Computed values

Within LC-ωPBE-D3(BJ)/SMD//B3LYP-D4, the aqueous cleavage of the Si-H bond of SiH3-H by HF2⁻ with NH4⁺ (1 M pre-complexed etchant, +3 explicit H2O, associative route) (remark: this method missed its lab check) is found to have a Gibbs energy barrier at 25 °C (largest rise from the reactants or any minimum reached first) of 73.8 kJ/mol and a log10 of the Eyring rate per bond in s⁻¹ (25 °C, 1 mol/L of preassociated etchant) of -0.1.
Within PBEsol on HSE06 geometries, a N_{O}-Mg_{Al} pair in corundum (Al2O3) (charge -1, spin 1/2, about C1 symmetry, nucleus: Al with 5 O at 1.88 to 1.97 Å and 1 N at 1.96 Å, 1.96 Å from the atom with the most spin) is found to have a quadrupole coupling eQVzz/h of ²⁷Al of -5.15 MHz and a net spin on the atom (in its Voronoi cell) of 0.001 electrons.
Within binary-encounter-Bethe (BEB) theory on G0W0 levels//ωB97X-D3(BJ), gaseous ZnMe(Me-amd) (name: (N,N'-dimethylacetamidinato)(methyl)zinc) (remark: not checked against measurements) is found to have a total electron-impact ionization cross section at 8 eV of 0.0335 Å², a total electron-impact ionization cross section at 10 eV of 0.496 Å², a total electron-impact ionization cross section at 12 eV of 1.35 Å², a total electron-impact ionization cross section at 15 eV of 3.33 Å², a total electron-impact ionization cross section at 20 eV of 7.75 Å² and a total electron-impact ionization cross section at 30 eV of 14.2 Å².
Within harmonic transition-state theory on RPBE//rev-vdW-DF2, the reaction MoH2Cp2* → MoHCp2* + H* on Mo(321) (remark: an adsorbate's ring lies on the surface, and has nearly left its metal; the barrier may be too low, as DFT didn't follow the whole path; it probably has a faster way to split) is found to have a log10 of the forward rate constant in s⁻¹ (200 °C) of 12.6, a log10 of the forward rate constant in s⁻¹ (300 °C) of 12.6, a log10 of the forward rate constant in s⁻¹ (400 °C) of 12.7 and a log10 of the backward rate constant in s⁻¹ (300 °C, per site at unit coverages) of 4.9.